DFT-LDA gives Ti3Nb2C2N3 (space group Imm2, orthorhombic) (-2.25% biaxial strain in (001), no Poisson relaxation) a DOS within ~0.2 eV of EF of 0.390 states/eV per atom.